DFT (r2SCAN) run on Hg1 Na2 Pb1 (No. 63), r²SCAN geometry, cell setting with c < b < a finished: ballistic-limit conductance per cross-sectional area, current crossing the (111) plane = 0.141 ×10¹⁵ S/m²
LAK on r2SCAN geometries run on low-density non-crystalline InGaZnO4 (mass density 4.75 g/cm³), In atom (bonded to 6 O; to 5 O without the defect; 2.57 Å from the defect) at interstitial H (charge +1; as a hydroxyl; nearest metals In at 2.6 Å, In at 2.6 Å, Ga at 2.8 Å, Zn at 3.4 Å and In at 3.5 Å) (remark: such values missed their lab check, which had only other elements; a learned potential made the glass) finished: ¹¹⁵In quadrupolar coupling constant C_Q = 146 MHz
DD-RSH-CAM run on In4AsP3 (P-43m), interstitial C, an ordered alloy (remark: a charge may not be stable; a lower state may be missing; this method missed its lab check) finished: most positive stable charge state = 2 e
DFT (r2SCAN) run on corundum (Al2O3), H-Hf pair (H_{i}–Hf_{Al}), charge -1, C1 but nearly C3 symmetry, local vibrational mode: the 2nd highest of 3 finished: H→D isotope shift of the defect's harmonic vibrational frequency = -313.8 1/cm, harmonic H/D frequency ratio with the defect's H replaced by D = 1.349, ¹⁶O → ¹⁸O isotope shift of the harmonic frequency for an O atom 2.11 Å from the defect H atom = -2.2 1/cm
RPBE ΔSCF on r2SCAN+rVV10 geometries run on gaseous triisopropoxoaluminium (Al(OiPr)3), Al atom (bonded to 3 O), isolated molecule (remark: its lab check passed, but lacked some of these elements; its calibration, in a metal, may not carry over) finished: Al 2p3/2 CEBE (vs. vacuum, calibrated to one measured line) = 79.72 eV
ωB97M-V/SMD//B3LYP-D4 with no outer waters run on ligand exchange reaction [Ni(H2O)6]²⁺ + C2H3N → [Ni(C2H3N)(H2O)5]²⁺ + H2O in water, ligand, in any protonation state: acetonitrile (remark: this method missed its lab check; the method's mean absolute error on like measurements is 8.1 log units) finished: decadic logarithm of the complexation constant at 25 °C = 0.2, standard Gibbs free energy of reaction at 25 °C = -1.2 kJ mol⁻¹
rev-vdW-DF2 run on Al(CH3CH(CH2)CH3)2Cp adsorbed on Al-terminated RuAl(100) (remark: this method missed its lab check) finished: formation energy referenced to the free CpAl(CH3CH(CH2)CH3)2 molecule = -1.84 eV, formation energy, ΔE_form, using solid Al, CH4 gas and H2 gas as references = 9.05 eV
ωB97X-D3(BJ) run on transition state of the gas-phase reaction Ru(chd)(CO)2 + SiH3NHSiH3 → RuH(N(SiH3)2)(chd)(CO)2, singlet path; second reactant: a molecular model of an imide bridge; surface modeled: silicon nitride; chd: 1,3-cyclohexadiene finished: r(H–N) for the bond being broken = 1.59 Å, MBO(H–N) for the breaking bond = 0.20, r_Ru–H (forming bond) = 1.60 Å, Mayer bond order of the developing ruthenium–hydrogen bond = 0.63, r_Ru–N (forming bond) = 2.18 Å, Mayer bond order of the developing ruthenium–nitrogen bond = 0.46